Q: What does SevenNet-l3i5 (machine-learned potential) give for SnSi3O8 in P3m1?
A: The energy of formation is -2.33 eV per atom.

Task: estimate the r2SCAN+D3(BJ) result for AuBiF4 in Cmmm (remark: doubtful: it includes the strain energy of another functional's geometry).
Answer: energy of formation -1.65 eV per atom

Q: What does optB88-vdW give for NbWS3Se in P3m1 (remark: doubtful: it includes the strain energy of another functional's geometry)?
A: The energy of formation is -0.99 eV per atom.

Task: estimate the GGA-PBEsol result for La2ScFeO6 in P4/mmm.
Answer: energy of formation -2.95 eV per atom